{"formula": "supported Fe_6 cluster on a single layer of MoS₂", "case": "best structure from the search, no reaction with the substrate", "xc": "rev-vdW-DF2", "remark": "the same calculation in r2SCAN+rVV10 missed its lab check; rests on an intact structure that is metastable against reacting with the surface", "reaction energy for cluster(N) → cluster(N−1) + isolated adatom, all adsorbed [eV]": 1.50, "dissociation energy into adsorbed 4-atom and 2-atom clusters [eV]": 2.10, "dissociation energy into adsorbed 3-atom and 3-atom clusters [eV]": 2.87}
{"formula": "supported Mo_3 cluster on a single layer of WSe₂", "case": "best structure from the search, no reaction with the substrate", "xc": "rev-vdW-DF2", "remark": "the same calculation in r2SCAN+rVV10 missed its lab check; rests on an intact structure that is metastable against reacting with the surface; a cluster changed between flat and heaped in this method; the flat form isn't level", "reaction energy for cluster(N) → cluster(N−1) + isolated adatom, all adsorbed [eV]": 3.02}
{"formula": "Ti_3 supported on CH₃-passivated Si(111), every top-layer Si atom capped by a single CH₃", "case": "best structure from the search, no reaction with the substrate", "xc": "rev-vdW-DF2", "remark": "the same calculation in r2SCAN+rVV10 missed its lab check; an atom lies within the surface; may include a change of the surface itself; includes the cost of raising sunken adatoms to the surface; rests on an intact structure that is metastable against reacting with the surface", "reaction energy for cluster(N) → cluster(N−1) + isolated adatom, all adsorbed [eV]": -0.11}
{"formula": "a 3-atom Ni cluster on α-cristobalite SiO2(101) with 4.9 single silanols per nm²", "case": "lowest form found, unreacted with the surface", "xc": "rev-vdW-DF2", "remark": "the same calculation in r2SCAN+rVV10 missed its lab check; may include a change of the surface itself; rests on an intact structure that is metastable against reacting with the surface; the flat form isn't level", "reaction energy for cluster(N) → cluster(N−1) + isolated adatom, all adsorbed [eV]": 1.61}
{"formula": "Cu_3/β-Si₃N₄(101̄0) with surface NH₂ and NH densities of 4.5 and 4.5 nm⁻², respectively", "case": "best structure from the search, no reaction with the substrate", "xc": "rev-vdW-DF2", "remark": "the same calculation in r2SCAN+rVV10 missed its lab check; may include a change of the surface itself; an atom lies within the surface", "reaction energy for cluster(N) → cluster(N−1) + isolated adatom, all adsorbed [eV]": 1.02}
{"formula": "a 5-atom Ti cluster on bare TiN(111), ending in Ti", "case": "lowest form found, unreacted with the surface", "xc": "DFT (PBEsol)", "remark": "the same calculation in r2SCAN+rVV10 missed its lab check; includes a change of the slab's own moment; the slab's magnetism may be an artefact", "reaction energy for cluster(N) → cluster(N−1) + isolated adatom, all adsorbed [eV]": 0.63}
{"formula": "Au_3/ZrN(100) (clean surface)", "case": "best structure from the search, no reaction with the substrate", "xc": "DFT (PBEsol)", "remark": "the same calculation in r2SCAN+rVV10 missed its lab check; the program warned about an electronic state", "reaction energy for cluster(N) → cluster(N−1) + isolated adatom, all adsorbed [eV]": 0.06}
{"formula": "Al cluster with 5 atoms on Ru(0001)", "case": "best structure from the search, no reaction with the substrate", "xc": "r2SCAN+rVV10", "remark": "this method missed its lab check; a larger cell may hold a lower, longer shape; the program warned about an electronic state", "reaction energy for cluster(N) → cluster(N−1) + isolated adatom, all adsorbed [eV]": 0.38}